rutile GeO₂, Nᵢ center
functional: DFT-HSE06
distance from the N atom to its nearest neighbour, O (charge +1): 1.19 Å
distance from the N atom to its nearest neighbour, O (charge 0): 1.28 Å
distance from the N atom to its nearest neighbour, O (charge -1): 1.38 Å

tetragonal O₃PbTi, N_O center, on the 2c site with 2 Ti neighbours at a mean 1.97 Å
functional: DFT-r2SCAN
distance from the N atom to its nearest neighbour, O (charge +2): 1.34 Å
displacement of the N atom from the lattice site (charge +2): 0.18 Å

tetragonal BaO₃Ti (P4mm), Nᵢ center
functional: DFT-r2SCAN
remark: the perfect host is probably unstable at 0 K
distance from the N atom to its nearest neighbour, O (charge +3): 1.28 Å
distance from the N atom to its nearest neighbour, O (charge +2): 1.37 Å
distance from the N atom to its nearest neighbour, O (charge 0): 1.31 Å
distance from the N atom to its nearest neighbour, O (charge -1): 1.40 Å

ferroelectric orthorhombic HfO₂, N_O center, on the 4a site with 3 Hf + 1 O neighbours at a mean 2.21 Å
functional: DFT-HSE06
distance from the N atom to its nearest neighbour, O (charge +2): 1.39 Å
displacement of the N atom from the lattice site (charge +2): 0.99 Å
distance from the N atom to its nearest neighbour, O (charge +1): 1.52 Å
displacement of the N atom from the lattice site (charge +1): 0.36 Å
distance from the N atom to its nearest neighbour, Hf (charge 0): 2.10 Å
displacement of the N atom from the lattice site (charge 0): 0.02 Å

alpha-Ga2O3 (R-3c), N on O's site
functional: DD-RSH-CAM
remark: this charge state isn't settled
distance from the N atom to its nearest neighbour, O (charge +5): 1.23 Å
displacement of the N atom from the lattice site (charge +5): 1.65 Å
distance from the N atom to its nearest neighbour, O (charge +3): 1.45 Å
displacement of the N atom from the lattice site (charge +3): 1.65 Å
distance from the N atom to its nearest neighbour, Ga (charge 0): 1.95 Å
displacement of the N atom from the lattice site (charge 0): 0.06 Å

YAG (Al₅O₁₂Y₃) (Ia3̄d), N_O center
functional: DFT-r2SCAN
distance from the N atom to its nearest neighbour, O (charge +5): 1.24 Å
displacement of the N atom from the lattice site (charge +5): 1.48 Å
distance from the N atom to its nearest neighbour, O (charge +4): 1.33 Å
displacement of the N atom from the lattice site (charge +4): 1.40 Å
distance from the N atom to its nearest neighbour, Al (charge +1): 1.89 Å
displacement of the N atom from the lattice site (charge +1): 0.25 Å